{"formula": "non-crystalline SiO2 with 4.1 surface OH groups per square nanometer", "case": "reaction O-[C2H6ClSi]* + MoO2Cl2 → O-MoOCl2(O[C2H6ClSi])* at a full inhibitor layer of dichlorodimethylsilane (bound by SiMe2Cl2 + H* → SiC2H6Cl* + HCl; 2.8 per nm²), lateral cell area: 1.45 nm²", "xc": "ωB97M-V//r2SCAN+rVV10", "remark": "not checked against measurements; one patch of a glass that a learned potential made; the slab has a lower form", "ETS relative to the separated reactants [eV]": 1.18, "ETS − EIS, with the adsorbed state as initial state (IS) [eV]": 1.65, "final-state energy with products adsorbed, relative to reactants at infinite separation [eV]": -0.24}
{"formula": "clean ruthenium (0001) surface", "case": "reaction Hf(NMe2)4 → Hf(NMe2)3* + NMe2* (Hf(NMe2)4 = tetrakis(dimethylamido)hafnium) at a full inhibitor layer of C6H6 (bound by C6H6 → C6H6*; 2.5 per nm²), lateral cell area: 1.57 nm²", "xc": "r2SCAN+rVV10", "remark": "not checked against measurements; from a constrained structure, not a true saddle; includes a rearrangement of the surface; the inhibitors move aside, over an unknown barrier", "ETS relative to the separated reactants [eV]": 0.92, "ETS − EIS, with the adsorbed state as initial state (IS) [eV]": 1.77, "transition-state destabilization by the inhibitor (positive if raised), inhibited minus uninhibited surface at their respective best sites [eV]": 4.11}
{"formula": "amorphous Al2O3 with 7.2 OH per nm²", "case": "reaction O-H* + MoO2Cl2 → O-MoO2Cl* + HCl at a full inhibitor layer of pivalic acid (bound by tBuCOOH + OH* → C5H9O2* + H2O; 3.6 per nm²), 1.11 nm² cell", "xc": "HSE06-D3(BJ)//r2SCAN+rVV10", "remark": "not checked against measurements; a higher saddle may lie on the way; from a constrained structure, not a true saddle; one patch of a glass that a learned potential made; the slab has a lower form; the true top may be higher", "ETS relative to the separated reactants [eV]": 2.40, "ETS − EIS, with the adsorbed state as initial state (IS) [eV]": 2.79}
{"formula": "amorphous Si3N4 with surface densities of 4.3 NH2 and 4.3 NH per nm²", "case": "reaction N-H* + Ru(C6H6)(chd) → N-Ru(C6H6)(chd·H)* (Ru(C6H6)(chd) = (benzene)(1,3-cyclohexadiene)ruthenium) at a full inhibitor layer of acetylacetone (enol) (bound by Hacac + NH2* → C5H7O2* + NH3; 3.4 per nm²), less one molecule per cell,, lateral cell area: 1.16 nm²", "xc": "rev-vdW-DF2//r2SCAN+rVV10", "remark": "not checked against measurements; a spectator ligand has slipped on or left its metal; an unconfirmed saddle; its edge-sharing tetrahedra may be unusually reactive; one patch of a glass that a learned potential made; the slab has a lower form", "ETS relative to the separated reactants [eV]": 2.06, "ETS − EIS, with the adsorbed state as initial state (IS) [eV]": 2.61, "transition-state destabilization by the inhibitor (positive if raised), inhibited minus uninhibited surface at their respective best sites [eV]": 1.11}